First-principles data

monoclinic Nb₅Rh in C2/m was studied in PBEsol, where its DOS within ~0.2 eV of EF equals 0.645 states/eV per atom.

monoclinic C₆H₁₈BGaO in P2₁/c was studied in rev-vdW-DF2, where its CBM effective mass equals 0.90 m_e.

Within HISS, monoclinic Zr₄Ir₄Si₃Ge in Pm (-1.5% [100] uniaxial strain) (remark: doubtful: the cells may be in different spin or electronic states, so their differences needn't come from the stated change) is found to have a DOS within ~0.4 eV of EF of 0.365 states/eV per atom, a ΔE vs. the undeformed cell of 3.402 meV atom⁻¹ and a uniaxial normal stress (compression negative) of -4.735 GPa.

Within HSE06+D3, monoclinic C₈H₂₄In₂N₂ in P2₁/c (remark: doubtful: two programs disagree under rVV10) is found to have a volume of 9.6 A^3/atom.

A15 Zr₃Au ((111) in-plane biaxial strain of +1.5%) was studied in PET-OMat-S (machine-learned potential), where its ΔE vs. the undeformed cell equals 4.909 meV atom⁻¹ and its half-trace of the in-plane stress tensor (compression negative) equals 2.472 GPa.

Within r2SCAN, rhombohedral CdZn₆Se₇ in R3m is found to have a C13 of 37.91 GPa, a C33 of 116.8 GPa, a C44 of 22.75 GPa, a polycrystalline Poisson's ratio ν (Hill average) of 0.313, a polycrystalline longitudinal sound velocity of 4.293 km/s and an isotropic aggregate VS of 2.240 km/s.

Within HSE06, hexagonal NaInPH in P6₃mc is found to have a volume of 20.3 A^3/atom.

orthorhombic Tl₂PdF₃Br in Amm2 (+4.5% [001]/[100] shear strain) was studied in r2SCAN, where its ΔE vs. the undeformed cell equals 1.053 meV atom⁻¹ and its shear stress τ equals 0.338 GPa.